Computed values

We ran DFT-PBE on TiRuCN (space group R3m, no. 160) and found that its average DOS within approximately ±0.2 eV of the Fermi level is 0.667 states/eV per atom and its average vF is 2.443 10⁵ m/s.
When MgPbBi2 (space group P4/mmm) is calculated with DFT (LDA), the average DOS within approximately ±0.2 eV of the Fermi level is 0.485 states/eV per atom and the average vF is 9.767 10⁵ m/s.
When β-tin (space group I4₁/amd, no. 141) ((001) plane strained biaxially by +1%) is calculated with DFT-PBE, the average DOS within approximately ±0.2 eV of the Fermi level is 0.475 states/eV per atom and the average vF is 12.81 10⁵ m/s.
We ran DFT-PBE on MgCuPCl (space group Pmm2) and found that its average DOS within approximately ±0.2 eV of the Fermi level is 0.256 states/eV per atom and its average vF is 4.696 10⁵ m/s.
When Fe₂Pt₃Ni₃ (space group Pmmm, no. 47) is calculated with DFT-PBEsol, the average DOS within approximately ±0.2 eV of the Fermi level is 0.852 states/eV per atom, the spin polarization P close to the Fermi level is -51.82 % and the maximum spin magnetic moment on a single atom is 3.050 μ_B.
When MnSe (manganese selenide) (space group P6₃/mmc, no. 194) (lattice parameters set to NiSe values) is calculated with DFT-PBEsol, the average DOS within approximately ±0.2 eV of the Fermi level is 1.121 states/eV per atom, the average vF is 2.461 10⁵ m/s, the spin polarization P close to the Fermi level is -41.07 % and the maximum spin magnetic moment on a single atom is 2.606 μ_B.
When B2 YZn is calculated with DFT (LDA), the average DOS within approximately ±0.2 eV of the Fermi level is 1.180 states/eV per atom and the average vF is 2.741 10⁵ m/s.
When Mn2FePd3 (space group Cmmm) (+1.8% shear strain between [100] and [001]) is calculated with LAK, the average DOS within approximately ±0.2 eV of the Fermi level is 0.472 states/eV per atom, the spin polarization P close to the Fermi level is -48.46 % and the maximum spin magnetic moment on a single atom is 3.946 μ_B.
When D019 Ti₃Sn is calculated with LDA (VWN), the average DOS within approximately ±0.2 eV of the Fermi level is 1.042 states/eV per atom.
We ran SCAN on HfCu (space group P-6m2, no. 187) (lattice parameters set to TiCu values) and found that its average DOS within approximately ±0.2 eV of the Fermi level is 0.862 states/eV per atom and its average vF is 3.995 10⁵ m/s.
We ran DFT-PBEsol on Li₄NbO₄ (space group I4/m, no. 87) ((001) plane strained biaxially by +1.5%, remaining dimensions unchanged) (remark: doubtful: the k-mesh, or the interpolation on it, may be too coarse) and found that its average DOS within approximately ±0.2 eV of the Fermi level is 0.031 states/eV per atom.
When MoNbTe₄ (space group P-6m2, no. 187) is calculated with TPSS, the average DOS within approximately ±0.2 eV of the Fermi level is 0.570 states/eV per atom.